DFT results

LAK on r2SCAN geometries run on amorphous InGaZnO4, O atom (bonded to 2 In, 1 Ga and 1 Zn at 1.89 to 2.36 Å), defect-free, quenched sample 1 (remark: such values missed their lab check; a learned potential made the glass) finished: ¹⁷O quadrupole coupling C_Q (eQV_zz/h) = 1.51 MHz